compound; experiment; method; plasma energy [eV]; root mean square Fermi speed [×10⁶ m/s]; states of both spins at Fermi level [per eV per atom]; electron phonon coupling lambda; transport electron phonon coupling; phonon energy below which half of the transport coupling lies [meV]
L21 GaZrNi₂; electron–phonon coupling constant 0.551 (Heusler, by McMillan's formula, Coulomb constant set to 0.13); r2SCAN; 4.2; 0.35; 0.79; 1.78; 1.89; 5.3